First-principles data

## niobium platinum sulfide NbPt₃S₈ [P3̄m1, No. 164], +3.6% biaxial strain parallel to (0001), zero out-of-plane strain
r2SCAN+D3(BJ) results
mean nearest-neighbour distance: 2.439 angstrom
shortest Pt–neighbor distance in the first coordination shell: 2.408 angstrom
largest Pt–ligand distance in the first coordination shell: 2.411 angstrom

## Rb₂VSeCl₅ [I4mm, No. 107], at the lattice parameters of Rb₂NbSeCl₅
HSE06 results
mean nearest-neighbour distance: 2.597 angstrom
avg. NN distance at the V site (6 neighbors): 2.325 angstrom

## intermetallic TiAl₇ [Fm3̄m, No. 225], +2% biaxial strain parallel to (001), zero out-of-plane strain
r²SCAN results
mean nearest-neighbour distance: 2.849 angstrom
shortest Al–neighbor distance in the first coordination shell: 2.849 angstrom
largest Al–ligand distance in the first coordination shell: 2.877 angstrom

## OsNiF6 [R-3]
r²SCAN results
remark: doubtful
mean nearest-neighbour distance: 1.961 angstrom
avg. NN distance at the Os site (6 neighbors): 1.957 angstrom

## Pt7Ni [Fm-3m], -3% uniaxial strain along [111], other dimensions held
PBEsol results
mean nearest-neighbour distance: 2.687 angstrom
shortest Pt–neighbor distance in the first coordination shell: 2.687 angstrom
largest Pt–ligand distance in the first coordination shell: 2.741 angstrom

## rubidium cobalt oxide RbCo₃O₆ [C2/m, No. 12], +2% biaxial strain parallel to (010), zero out-of-plane strain
PBEsol results
mean nearest-neighbour distance: 1.976 angstrom
shortest O–neighbor distance in the first coordination shell: 1.873 angstrom
largest O–ligand distance in the first coordination shell: 1.886 angstrom

## Li4CuBr5 [R3m], +2% uniaxial strain along [11-20], other dimensions held
HSE06 results
mean nearest-neighbour distance: 2.529 angstrom
shortest Cu–neighbor distance in the first coordination shell: 2.496 angstrom
largest Cu–ligand distance in the first coordination shell: 2.521 angstrom

## Ac₂HfN₂Se₂ [I4/mmm, No. 139], at the lattice parameters of Ac₂HfN₂S₂
HSE06 results
mean nearest-neighbour distance: 2.484 angstrom
mean first-shell distance ⟨R⟩ for the Se site: 2.695 angstrom

## barium palladium platinum oxide BaPdPt₂O₆ [Cmmm, No. 65], at the lattice parameters of SrPdPt₂O₆
r²SCAN results
mean nearest-neighbour distance: 2.046 angstrom
avg. NN distance at the Ba site (8 neighbors): 2.568 angstrom

## Ru3Pt [Imm2], +4.5% shear strain between [100] and [010]
r²SCAN results
mean nearest-neighbour distance: 2.615 angstrom
shortest Ru–neighbor distance in the first coordination shell: 2.604 angstrom
largest Ru–ligand distance in the first coordination shell: 2.755 angstrom

## sodium lithium zinc sulfide NaLiZnS₂ [Cm, No. 8], at the lattice parameters of NaLiMnS₂
r²SCAN results
mean nearest-neighbour distance: 2.461 angstrom
avg. NN distance at the Zn site (4 neighbors): 2.419 angstrom

## orthorhombic MoF₆, +1.5% strain applied along the [001] axis
r2SCAN+D3(BJ) results
mean nearest-neighbour distance: 1.836 angstrom
shortest Mo–neighbor distance in the first coordination shell: 1.834 angstrom
largest Mo–ligand distance in the first coordination shell: 1.840 angstrom

## intermetallic Fe₅Co₄Pt [P4/mmm, No. 123], under uniaxial strain of +3.6% in the [001] direction, other dimensions fixed
PBEsol results
mean nearest-neighbour distance: 2.470 angstrom
shortest Pt–neighbor distance in the first coordination shell: 2.696 angstrom
largest Pt–ligand distance in the first coordination shell: 2.752 angstrom

## intermetallic Fe₃Ni [Immm, No. 71], at the lattice parameters of Fe₃Pt
PBEsol results
mean nearest-neighbour distance: 2.506 angstrom
avg. NN distance at the Ni site (14 neighbors): 2.695 angstrom

## intermetallic ZrNb [Pmm2, No. 25], at the lattice parameters of TaNb
PBEsol results
mean nearest-neighbour distance: 2.805 angstrom
avg. NN distance at the Zr site (8 neighbors): 2.854 angstrom

## Sc₃AsSeS [Imm2, No. 44], -1.5% biaxial strain parallel to (001), zero out-of-plane strain
r²SCAN results
mean nearest-neighbour distance: 2.622 angstrom
shortest Sc–neighbor distance in the first coordination shell: 2.592 angstrom
largest Sc–ligand distance in the first coordination shell: 2.771 angstrom

## intermetallic NiCoSn₈ [C222, No. 21], at the lattice parameters of NiAuSn₈
r²SCAN results
mean nearest-neighbour distance: 2.735 angstrom
avg. NN distance at the Co site (8 neighbors): 2.734 angstrom

## barium gadolinium selenide BaGd₂Se₃ [C2/m, No. 12], +1.6% biaxial strain parallel to (100), zero out-of-plane strain
PBEsol results
mean nearest-neighbour distance: 2.969 angstrom
shortest Ba–neighbor distance in the first coordination shell: 3.216 angstrom
largest Ba–ligand distance in the first coordination shell: 3.239 angstrom

## Cr2NbWN4 [P3m1], +1.6% biaxial strain in the (0001) plane, other dimensions held
r²SCAN results
mean nearest-neighbour distance: 1.933 angstrom
shortest W–neighbor distance in the first coordination shell: 1.996 angstrom
largest W–ligand distance in the first coordination shell: 2.158 angstrom

## intermetallic CoNi₇ [Fm3̄m, No. 225], -1.5% biaxial strain parallel to (001), zero out-of-plane strain
PBEsol results
mean nearest-neighbour distance: 2.411 angstrom
shortest Co–neighbor distance in the first coordination shell: 2.411 angstrom
largest Co–ligand distance in the first coordination shell: 2.429 angstrom

## intermetallic Hf₃Zr₂TiCu₆ [Cmm2, No. 35], at the lattice parameters of Hf₃Zr₂TiAg₆
r²SCAN results
mean nearest-neighbour distance: 2.785 angstrom
avg. NN distance at the Cu site (14 neighbors): 3.059 angstrom

## lanthanum scandium aluminum oxide LaScAl₂O₆ [P4/mmm, No. 123], [100]–[001] shear strain: +1.5%
r²SCAN results
mean nearest-neighbour distance: 1.996 angstrom
shortest Sc–neighbor distance in the first coordination shell: 2.555 angstrom
largest Sc–ligand distance in the first coordination shell: 2.621 angstrom

## rh-In₂O₃, [11̄00]–[112̄0] shear strain: +4.5%
HSE06 results
mean nearest-neighbour distance: 2.116 angstrom
shortest O–neighbor distance in the first coordination shell: 2.111 angstrom
largest O–ligand distance in the first coordination shell: 2.287 angstrom

## HgInSbSe [R3m], on the lattice of CdInSbSe
PBEsol results
mean nearest-neighbour distance: 2.676 angstrom
avg. NN distance at the Hg site (4 neighbors): 2.746 angstrom